r²SCAN+rVV10 predicts that single Ta atom on suspended monolayer h-BN with a B monovacancy, 2% biaxial tension applied (adsorbed state, 71-atom supercell of the sheet) has an E$_{HOMO}$ − E$_{vac}$ (atom side) of -3.21 eV and an E$_{LUMO}$ − E$_{vac}$ (atom side) of -2.54 eV.